1. Li2CS3 [P21/m]: r²SCAN calculated smallest valence-to-conduction band gap at the same k-point 1.785 eV
2. NaLaTe2 [R-3m]: HSE06 elastic stiffness c13 16.51 GPa, elastic stiffness c33 36.49 GPa, elastic stiffness c44 14.21 GPa, Poisson's ratio (Voigt–Reuss–Hill average) 0.256, longitudinal sound speed in the polycrystalline material 3.145 km/s, transverse sound velocity vt of the polycrystalline aggregate 1.801 km/s
3. Ti8Mo2CoNi [I4/mmm]: PET-OMat-S (machine-learned potential) softest optical mode frequency at q = 0 (negative if unstable) 18.00 1/cm
4. Co3RuAl2 [P4mm]: HSE06 (remark: doubtful) mean atomic volume 12.6 Å3/atom